DFT results

With DD-PBE0 on HSE06 geometries, we obtain for Ga on Al's site next to Si on Al's site in α-Al2O3 in R-3c (charge 0, spin 1/2, about C3 symmetry, nucleus: Al with 6 O at 1.83 to 2.00 Å, 3.77 Å from the atom with the most spin, mean of 3 alike) (remark: this charge is never the stable one; the sign means little, as η is near 1) a ²⁷Al CQ of -3.30 MHz.